DFT results

GeAsSe (Pnna); PET-OMat-S+D3(BJ) (machine-learned potential); ΔE_f: -0.12 eV per atom
rutile-type IrO2; r2SCAN+D3(BJ); ΔE_f: -0.95 eV per atom; vs observed: formation enthalpy -249.4 kJ/mol